Simulation summary

Crystal; Symmetry; Method; Result
PtCu2; P-3m1, #164; GGA-PBE; "density of states within about 0.2 eV of the Fermi energy 0.371 states/eV per atom; avg. Fermi velocity v_F 8.055 10⁵ m/s"
TiAu4; I4/m, #87; LDA; density of states within about 0.2 eV of the Fermi energy 0.721 states/eV per atom